We ran r2SCAN+rVV10 on a surface Co atom (bonded to 7 Si, and to Cl and Mo of the adsorbate; 0.4 Å below the adsorbate-free surface's top heavy atom) beside reacted MoCl5 (split into Cl3Mo (on Co and Si), Cl (on Co and Si) and Cl (on Si)) on clean Si-Co-Si trilayer-terminated CoSi2(111) (coverage 0.91 per nm²) (remark: other products may be lower) and found that its smallest bonded Co–Si distance is 2.33 Å, its d_max(Co–Si) is 2.47 Å, its Co(surface)-Cl(adsorbate) bond distance is 2.50 Å and its Co(surface)-Mo(adsorbate) bond distance is 2.60 Å.